crystal; space group; case; functional; remark; result
Nb3W; R-3m; -; HISS; -; calculated band gap 0.00 eV
BaSrTiS4; I4mm; -; hybrid DFT (HSE06); -; volume 24.4 Å³ per atom
AgSn5 (010) surface; Cmmm; film thickness 7.3 Å; DFT (LDA); doubtful; density of states within about 0.2 eV of the Fermi level 0.644 states/eV per atom
TaNbFe6; P4/mmm; -; DFT (r2SCAN); doubtful: it includes the strain energy of another functional's geometry; energy of mixing from NbFe3 and TaFe3 in the Pm-3m structure 0.096 meV/atom
Ba4N2HBr (11-20) surface; R-3m; film thickness 6.0 Å; DFT (PBEsol); -; calculated band gap 0.75 eV
Ir2ZnAl; P4/mmm; -; OFR2; -; density of states within about 0.4 eV of the Fermi level 0.285 states/eV per atom
Mo5RuPtAl; Pmm2; Ni at the Pt position (NiPt), site fraction 1/4; r²SCAN+rVV10; -; substitution energy 0.69 eV
TaNb3AsP3; Cm; Sb at the P position (SbP) (site 5 of 6), site fraction 1/12; DFT (r2SCAN); -; density of states within about 0.4 eV of the Fermi level 0.228 states/eV per atom
ScRu2Ga2; P4/mbm; -; r²SCAN+SOC; -; density of states within about 0.4 eV of the Fermi level 0.377 states/eV per atom
Sc4AgZnGa2; R-3m; neutral Sc vacancy (VSc) (8-fold site), supercell size: 32 atoms; DFT (LDA); -; density of states within about 0.4 eV of the Fermi level 0.763 states/eV per atom
ordered Sr0.125Ca0.875; Fm-3m; Zr at the Sr position (ZrSr), site fraction 1/4; DFT (r2SCAN); -; density of states within about 0.4 eV of the Fermi level 1.181 states/eV per atom
Ti2PdS6; P-1; -; r²SCAN+D3(BJ); -; energy of formation -1.08 eV per atom